Calculated properties

| crystal | symmetry | functional | remark | hole conductivity effective mass (directional harmonic mean) [m0] |
|---|---|---|---|---|
| Cs2PbF2Br4 | C2/m | vdW-DF-cx | doubtful | 1.110 |